Task: estimate the DFT-PBEsol result for monoclinic CaNa$_2$SiSTe$_3$ [Cm].
Answer: ΔH$_f$ -0.91 eV per atom